Simulation summary

formula, symmetry, system, method, remark, result
polar orthorhombic ZrO2, -, Na_Zr center, DD-RSH-CAM, this charge state isn't settled, "shortest Na–O bond length, q = -3 2.21 angstrom; magnitude of the Na displacement from its lattice site for defect charge -3 0.06 angstrom"
HfO2 (hafnium oxide), P42/nmc, Na_i center, DFT-HSE06, -, "shortest Na–O bond length, q = +1 2.18 angstrom"
rutile SnO2, -, Na_Sn center, DFT-r2SCAN, -, "shortest Na–O bond length, q = -3 2.15 angstrom; magnitude of the Na displacement from its lattice site for defect charge -3 0.00 angstrom"
tetragonal BaTiO3, P4mm, Na on Ba's site, DD-RSH-CAM, the perfect host is probably unstable at 0 K, "shortest Na–O bond length, q = +1 2.29 angstrom; magnitude of the Na displacement from its lattice site for defect charge +1 0.25 angstrom; shortest Na–O bond length, q = -1 2.46 angstrom; magnitude of the Na displacement from its lattice site for defect charge -1 0.40 angstrom"
YAG (Y3Al5O12), Ia-3d, Na_Y center, DFT-HSE06, this charge state isn't settled, "shortest Na–O bond length, q = -2 2.39 angstrom; magnitude of the Na displacement from its lattice site for defect charge -2 0.00 angstrom"
ferroelectric LiTaO3, R3c, Na on Ta's site, DD-RSH-CAM, this charge state isn't settled, "shortest Na–O bond length, q = +4 2.15 angstrom; magnitude of the Na displacement from its lattice site for defect charge +4 0.74 angstrom; shortest Na–O bond length, q = +3 2.09 angstrom; magnitude of the Na displacement from its lattice site for defect charge +3 0.76 angstrom; shortest Na–O bond length, q = -1 2.08 angstrom; magnitude of the Na displacement from its lattice site for defect charge -1 0.41 angstrom"
hexagonal La2O3, P-3m1, interstitial Na, DFT-HSE06, this charge state isn't settled, "shortest Na–O bond length, q = 0 2.35 angstrom; shortest Na–O bond length, q = -1 2.33 angstrom"
ZnInGaO4 (zinc indium gallium oxide), R3m, Na_Zn center, DFT-r2SCAN, -, "shortest Na–O bond length, q = 0 2.13 angstrom; magnitude of the Na displacement from its lattice site for defect charge 0 0.05 angstrom; shortest Na–O bond length, q = -1 2.14 angstrom; magnitude of the Na displacement from its lattice site for defect charge -1 0.06 angstrom"
Pb2ZrTiO6, R3m, Na on Zr's site, DD-RSH-CAM, this charge state isn't settled, "shortest Na–O bond length, q = +2 2.19 angstrom; magnitude of the Na displacement from its lattice site for defect charge +2 0.16 angstrom; shortest Na–O bond length, q = +1 2.21 angstrom; magnitude of the Na displacement from its lattice site for defect charge +1 0.10 angstrom; shortest Na–O bond length, q = 0 2.11 angstrom; magnitude of the Na displacement from its lattice site for defect charge 0 0.25 angstrom"
cubic SrTiO3, -, Na_i center, DFT-HSE06, -, "shortest Na–O bond length, q = +1 2.06 angstrom"
normal spinel MgAl2O4, -, Na_Mg center, DD-RSH-CAM, -, "shortest Na–O bond length, q = +1 2.05 angstrom; magnitude of the Na displacement from its lattice site for defect charge +1 0.01 angstrom; shortest Na–O bond length, q = 0 2.06 angstrom; magnitude of the Na displacement from its lattice site for defect charge 0 0.04 angstrom; shortest Na–O bond length, q = -1 2.08 angstrom; magnitude of the Na displacement from its lattice site for defect charge -1 0.00 angstrom"
Si2ON2, Cmc21, Na_Si center, DFT-HSE06, this charge state isn't settled, "shortest Na–O bond length, q = -2 2.05 angstrom; magnitude of the Na displacement from its lattice site for defect charge -2 1.81 angstrom; shortest Na–O bond length, q = -3 2.00 angstrom; magnitude of the Na displacement from its lattice site for defect charge -3 0.33 angstrom"
α-Al2O3, -, Na_i center, DFT-r2SCAN, this charge state isn't settled, "shortest Na–O bond length, q = 0 2.08 angstrom"
anatase TiO2, I41/amd, Na_Ti center, DFT-HSE06, this charge state isn't settled, "shortest Na–O bond length, q = +3 2.01 angstrom; magnitude of the Na displacement from its lattice site for defect charge +3 0.52 angstrom; shortest Na–O bond length, q = +2 1.95 angstrom; magnitude of the Na displacement from its lattice site for defect charge +2 0.91 angstrom; shortest Na–O bond length, q = 0 2.02 angstrom; magnitude of the Na displacement from its lattice site for defect charge 0 0.18 angstrom"
tetragonal PbTiO3, P4mm, Na_Ti center, DFT-HSE06, this charge state isn't settled, "shortest Na–O bond length, q = -1 2.21 angstrom; magnitude of the Na displacement from its lattice site for defect charge -1 0.10 angstrom; shortest Na–O bond length, q = -3 2.19 angstrom; magnitude of the Na displacement from its lattice site for defect charge -3 0.15 angstrom"
MgO (magnesium oxide), -, Na_Mg center, DFT-r2SCAN, -, "shortest Na–O bond length, q = 0 2.17 angstrom; magnitude of the Na displacement from its lattice site for defect charge 0 0.04 angstrom"
alpha-SnO, -, Na_Sn center, DFT-HSE06, -, "shortest Na–O bond length, q = -1 2.29 angstrom; magnitude of the Na displacement from its lattice site for defect charge -1 0.14 angstrom"
orthorhombic PbZrO3, -, Na_Zr center, DFT-r2SCAN, this charge state isn't settled, "shortest Na–O bond length, q = -1 2.25 angstrom; magnitude of the Na displacement from its lattice site for defect charge -1 0.16 angstrom; shortest Na–O bond length, q = -3 2.21 angstrom; magnitude of the Na displacement from its lattice site for defect charge -3 0.10 angstrom"
hafnon (HfSiO4), -, Na_i center, DFT-r2SCAN, -, "shortest Na–O bond length, q = +1 2.00 angstrom"
cubic Y2O3, -, "Na_Y center, on the 8a site with 6 O neighbours at a mean 2.28 Å", DFT-HSE06, this charge state isn't settled, "shortest Na–O bond length, q = -1 2.37 angstrom; magnitude of the Na displacement from its lattice site for defect charge -1 0.13 angstrom; shortest Na–O bond length, q = -2 2.45 angstrom; magnitude of the Na displacement from its lattice site for defect charge -2 0.02 angstrom"
bromellite (BeO), -, Na_i center, DFT-r2SCAN, this charge state isn't settled, "shortest Na–O bond length, q = -1 1.91 angstrom"